Task: estimate the hybrid DFT (HSE06) result for GaLiSSe (I2₁2₁2₁).
Answer: theoretical minimum direct band gap 3.658 eV

Q: What does hybrid DFT (HSE06) give for TiZr₂S₆ (C2/m)?
A: The theoretical minimum direct band gap is 1.347 eV.

Q: What does B3PW91 give for B₂AsN (P-4m2) (pressure: 4 GPa)?
A: The theoretical minimum direct band gap is 1.199 eV.

Task: estimate the RS-DDH result for rock salt silver monochloride (Fm-3m).
Answer: theoretical minimum direct band gap 5.018 eV
In the lab, it shows a smallest direct gap of 5.15 eV (single crystal, direct transition at zone centre).

Q: What does HSE12 give for AgSrO₂ (Cmmm) (remark: doubtful)?
A: The theoretical minimum direct band gap is 0.787 eV.

Q: What does LDA+SOC give for MgNa₂SiTe₄ (I-42m)?
A: The theoretical minimum direct band gap is 0.518 eV.

Q: What does hybrid DFT (HSE06) give for Al2BP2As (P3m1) (-0.5% biaxial strain in the (10-10) plane)?
A: The theoretical minimum direct band gap is 2.066 eV.

Q: What does hybrid DFT (HSE06) give for WScBaNaO₆ (F-43m)?
A: The theoretical minimum direct band gap is 3.775 eV.

Task: estimate the DFT (r2SCAN) result for Mg₄O₃F₂ (C2/m).
Answer: theoretical minimum direct band gap 5.347 eV

Task: estimate the hybrid DFT (HSE06) result for cadmium(II) selenide (R3m) (at the lattice parameters of CdS).
Answer: theoretical minimum direct band gap 1.866 eV
Experiment gives unstrained CdSe (hexagonal, P63mc) a band gap of 1.74 eV.

Q: What does hybrid DFT (HSE06) give for CdMgSSe (P3m1) (-0.5% (0001) biaxial strain)?
A: The theoretical minimum direct band gap is 2.384 eV.

Q: What does PBE0+SOC give for Cd₅SSe₃Te (R3m) (ε = +2.4% along [11-20], all other strain components zero)?
A: The theoretical minimum direct band gap is 1.108 eV, the total energy per atom referenced to zero strain is 3.922 meV atom⁻¹ and the uniaxial stress (tension positive) is 1.758 GPa.